Calculated properties

Compound; System; Theory; Remark; Isotropic ⁶⁷Zn hyperfine coupling a [MHz]; Axial ⁶⁷Zn hyperfine coupling b (A∥ = a + 2b) [MHz]
B4 ZnO; C substituting for O, charge +1, spin 3/2, about C3v symmetry, nucleus: Zn with 3 O at 1.93 to 1.94 Å and 1 C at 2.14 Å, 2.14 Å from the atom with the most spin, mean of 3 alike; HSE06; "this charge is never the stable one; the isotropic part lacks core polarization"; -0.48; 4.32